Simulation summary

formula; symmetry; system; method; remark; theoretical band gap [eV]; observed
GeCSi6; Cmm2; -; HSE06 hybrid DFT; doubtful; 0.38; -
NbP2; C2/m; (010) surface, 6.5 Å film; r2SCAN meta-GGA; -; 0.00; -
Hg2SeTe; Pmn21; (110) surface, 12.0 Å film; mBEEF; doubtful: the cells may differ in a second way, such as a distortion that only some of them made, so their differences needn't come from the stated change; 1.37; -
Mg5Zr2Ta2; Immm; -; r2SCAN meta-GGA; -; 0.00; -
Ca2AuGa; No. 123; -; HSE06 hybrid DFT; -; 0.00; -
InGa2Al2B3P8; No. 3; -; DFT (PBEsol); -; 0.54; -
Ti3WIr2; No. 123; (110) surface, d_slab = 8.8 Å; rev-vdW-DF2; -; 0.00; -
Zr2CoGe2; No. 12; (010) surface, d_slab = 3.9 Å; HSE06 hybrid DFT; -; 0.00; -
VNbO4; No. 60; (010) surface, d_slab = 5.7 Å; DFT (PBEsol); -; 0.00; -
Bi2Se3; No. 167; (0001) surface, d_slab = 6.5 Å; HSEsol; -; 1.45; bulk Bi2Se3 (tetradymite, R-3m): band gap 0.27 eV (298 K)
Zr2Ti2BiSb; I4mm; (100) surface, 4.0 Å film; DFT (PBEsol); -; 0.00; -
Ta5W; No. 65; (010) surface, d_slab = 20.8 Å; r²SCAN+SOC; -; 0.00; -
Ag5PdAl9; No. 146; -; r2SCAN meta-GGA; -; 0.00; -
MnFe3Co; No. 44; -; HSE06 hybrid DFT; -; 0.00; -
Ca4YSe5; No. 139; (110) surface, d_slab = 11.6 Å; HSE06 hybrid DFT; -; 0.00; -
PtZnIn; F-43m; (110) surface, 8.7 Å film; TM; -; 0.00; -
Pd5PtCu4; No. 10; -; HISS; -; 0.00; -
Co4Ni3Pt3; No. 65; -; HSE06 hybrid DFT; -; 0.00; -
Sc3MnAl3Si2; No. 189; -; PBEsol+DMFT; not the ground state; 0.00; -
Bi4Se3S5; No. 8; -; HSE06+D3; -; 1.63; -
Zr2MoGe2; No. 127; (101) surface, d_slab = 9.9 Å; DFT-LDA; -; 0.00; -
RuPdGa2; No. 123; (110) surface, d_slab = 10.8 Å; DFT (PBEsol); -; 0.00; -
TaPd5Al4; No. 123; -; r2SCAN meta-GGA; -; 0.00; -
LaCoSnN; No. 129; -; PBEsol+DMFT; -; 0.00; -
BeHfSi; No. 194; -; r2SCAN meta-GGA; -; 0.00; -
Cs2IrFCl5; No. 107; -; DFT (PBEsol); -; 0.00; -
NiSnSb; No. 166; -; r²SCAN+rVV10; -; 0.00; -
Au5Zn2Al2; No. 12; (001) surface, d_slab = 15.5 Å; r2SCAN meta-GGA; -; 0.00; -
Ag4Sn; No. 87; (110) surface, d_slab = 13.8 Å; HSE06 hybrid DFT; -; 0.00; -
Ca3STe2; P-3m1; -; GLLB-SC; -; 3.00; -
CoSnF6; No. 148; (10-10) surface, d_slab = 6.0 Å; HSE12; -; 4.70; -
Au2BrI; No. 101; -; r²SCAN+D3(BJ); -; 1.61; -